Nb<sub>2</sub>InC MAX phase (P6<sub>3</sub>/mmc) was studied in r²SCAN, where its mean Bader basin volume V<sub>Bader</sub> of Nb equals 14.4 Å3, its mean Bader basin volume V<sub>Bader</sub> of In equals 23.0 Å3 and its mean Bader basin volume V<sub>Bader</sub> of C equals 11.4 Å3. Hf<sub>4</sub>W<sub>2</sub>C<sub>3</sub>P<sub>3</sub> (C2/c) was studied in r²SCAN, where its mean Bader basin volume V<sub>Bader</sub> of Hf equals 11.7 Å3, its mean Bader basin volume V<sub>Bader</sub> of W equals 13.6 Å3, its mean Bader basin volume V<sub>Bader</sub> of C equals 12.4 Å3 and its mean Bader basin volume V<sub>Bader</sub> of P equals 19.3 Å3. Within r2SCAN+rVV10, NaY2PaSe6 (R3) is found to have a mean Bader basin volume V<sub>Bader</sub> of Na of 9.7 Å3, a mean Bader basin volume V<sub>Bader</sub> of Y of 15.6 Å3, a mean Bader basin volume V<sub>Bader</sub> of Pa of 20.0 Å3 and a mean Bader basin volume V<sub>Bader</sub> of Se of 37.7 Å3. Within r2SCAN+rVV10, Tl<sub>2</sub>UPu<sub>2</sub>S<sub>6</sub> (C2/m) is found to have a mean Bader basin volume V<sub>Bader</sub> of Tl of 32.1 Å3, a mean Bader basin volume V<sub>Bader</sub> of U of 19.7 Å3, a mean Bader basin volume V<sub>Bader</sub> of Pu of 20.6 Å3 and a mean Bader basin volume V<sub>Bader</sub> of S of 30.6 Å3.